crystal, theory, result
"Te hopping along As(for O)-Si⁴⁺-CH2(for O) in amorphous SiO2, model C (around 80: Si-O-Si 138° and 139°)", HSE06, formation energy relative to the atom in crystalline Si -0.75 eV
O2 on pristine V(110), BEEF-vdW (VASP), O2 dissociation barrier 0.00 eV; O2 dissociative adsorption energy -9.97 eV; work function before O2 arrives 4.93 eV
+1.6%-strained Rh(1 ML)/Os(0001) surface with adsorbed oxygen, the mean of r2SCAN and BEEF-vdW, O adsorption energy at 1/4 ML -1.86 eV; O adsorption energy from 1/4 to 1/2 ML -1.38 eV; O adsorption energy from 1/2 to 1 ML -1.02 eV; change in work function at 1/4 ML 0.92 eV; upright O vibration at 1/4 ML 498 cm⁻¹; energy of swapping the top two layers under oxygen 0.13 eV/atom
pristine Σ9(221) Mo GB, "LDA (CP2K, unrelaxed, basis: double-ζ polarised, grid ry: 600, mesh ang: 30, reach ang: 12, transmission mesh ang: 130)", specific resistance 0.886 fΩ m²
"B substituting for Si on the film side of the interface between Si and amorphous Hf0.50Si0.50 (sample 4, site 1, coordinated by 3 Hf and 3 Si)", "r2SCAN (our DFT code, unrelaxed, spin orbit: False)", segregation energy from the bulk -0.84 eV; shift of the electron barrier 0.098 eV
"B_Si on the film side of the a-Ti0.50(Si,Ge)0.50/Si0.5Ge0.5 contact (wide sample 9, site 4, neighbors: 3 Ti + 1 Ge + 2 Si)", "r2SCAN (our DFT code, unrelaxed)", segregation energy from the bulk -0.16 eV; shift of the electron barrier 0.039 eV
"B in a void on the film side of the a-Ti0.50Si0.50/Si interface (sample 4, site 2, coordinated by 1 Ti and 2 Si)", "r2SCAN (VASP, relaxed, k points: 4)", segregation energy from the bulk -0.87 eV; shift of the electron barrier 0.240 eV; volume added by the dopant 15.5 Å³
oxygen on a monolayer of Pt on Pt on Pd(111) at +4% strain, the mean of r2SCAN and BEEF-vdW, O adsorption energy from 1/2 to 1 ML -0.01 eV; energy of swapping the top two layers under oxygen 0.00 eV/atom
"P substituting for Si on the film side of the interface between Si and amorphous Co0.50Si0.50 (sample 1, site 2, coordinated by 4 Co and 2 Si)", a tunnelling model on HSE06 + spin-orbit coupling, log10 of the contact resistivity in Ω cm² -8.46
"Ga-doped a-Ti0.33(Si,Ge)0.67/Si0.5Ge0.5 interface (sample 2, dopant on Si site 2 in layer 1, coordination 1 Ti + 2 Ge + 2 Si)", "r2SCAN (our DFT code, on VASP's structure)", segregation energy from the bulk -0.27 eV; shift of the electron barrier 0.160 eV
C-doped Cu Σ9(114) grain boundary (interstitial site 1 + open substitutional site), "r2SCAN (our DFT code, on a learned potential's structure)", specific resistance 0.761 fΩ m²
"Si hop via Si0–Si2+–O at the (001) Si/SiO2 interface (model A, entry 7, d_Si–Si = 2.40 Å, θ_Si–O–Si = 136°)", "HSE06 (VASP, on a learned potential's structure, mesh: 4)", formation energy relative to the atom in crystalline Si 3.31 eV
Σ27(115) boundary of Ir co-doped with P (interstitial site 1) and H (interstitial site 3), "LDA (Quantum ESPRESSO, on a learned potential's structure)", segregation energy per defect -1.77 eV; boundary energy 0.37 J/m²
insertion of Al(OH) into the H3Si–SiH2Cl bond, "CCSD(T) (PySCF, basis: cc-pV(T+d)Z)", reaction energy -64.74 kJ/mol
"O_ads on Rh(111) (O2 dose 30 L, dosing temperature 200 K)", "kinetic Monte Carlo on BEEF-vdW (VASP, hop ceiling: 0.03)", oxygen coverage 0.38 ML
Mo Σ5(310) grain boundary with substitutional C at the tight site, "r2SCAN (our DFT code, on a learned potential's structure, mesh ang: 32)", segregation energy per defect -2.42 eV
"antimony impurity occupying silicon site 3 in plane 4, surrounded by 4 Si, at an amorphous Ni0.50Si0.50 contact on silicon (sample 4)", r2SCAN, "volume added by the dopant 8.51 Å³; energy left once the dopant is taken out 0.0013 eV; volume change left once the dopant is taken out, in size 0.43 Å³"
second variant of the Σ17(410) grain boundary in copper with the atom at the spacious site removed, r2SCAN, segregation energy per defect -1.57 eV; boundary energy 0.973 J/m²; excess volume 0.306 Å; specific resistance 0.126 fΩ m²
Si²⁺–O–Si³⁺ diffusion path of B across bridge 19 (Si–O–Si = 148°) at the +7.5%-strained Si(001)–SiO2 interface (model B), "HSE06 (VASP, on a learned potential's structure, mesh: 2)", energy change in the hop 0.130 eV
"Bi diffusing via O-Si⁴⁺-O in a-SiO2 (model C, site 60, Si-O-Si bond angles of 131° and 129°)", "HSE06 (VASP, on relaxed structures, arrangements: 3, test path: True)", migration barrier 1.94 eV
tin incorporated in the film on the Si site surrounded by 8 Ti and 2 Si atoms (site 22) in wide sample 4 of silicon contacted with amorphous Ti0.50Si0.50, "HSE06 (VASP, unrelaxed)", segregation energy from the bulk 0.36 eV; shift of the electron barrier 0.000 eV
oxygen chemisorbed on a one-atom-thick rhodium overlayer on gold on the (111) face of silver, the mean of r2SCAN and BEEF-vdW, O adsorption energy at 1/4 ML -2.92 eV; O adsorption energy from 1/4 to 1/2 ML -2.29 eV; energy of swapping the top two layers under oxygen 0.90 eV/atom
oxygen chemisorbed on a one-atom-thick palladium overlayer on osmium on the (0001) face of ruthenium, "BEEF-vdW (Quantum ESPRESSO, free layers: 2, k points: 12, layers: 4)", O adsorption energy at 1/4 ML -0.65 eV; upright O vibration at 1/4 ML 449 cm⁻¹
oxygen adlayer on a Pd(111) slab strained by +1.5%, "RPA (VASP, free layers: 2, k points: 12, layers: 4)", O adsorption energy at 1/4 ML -1.39 eV; O adsorption energy from 1/4 to 1/2 ML -0.72 eV